Computed values

DFT-LDA run on Co-for-Ru substitution at the Σ7 [-111] (321) symmetrical tilt GB of RuAl (CsCl prototype), areal solute density 1.0 atoms/nm² (remark: the functionals differ on the solute's moment) finished: magnetic moment of the Co impurity = 0.00 μ_B
DFT (PBEsol) run on Co-for-Ni substitution at the Σ7 [-111] (321) symmetrical tilt GB of NiAl (CsCl prototype), areal solute density 3.26 atoms/nm² (remark: the functionals differ on the solute's moment) finished: magnetic moment of the Co impurity = 0.00 μ_B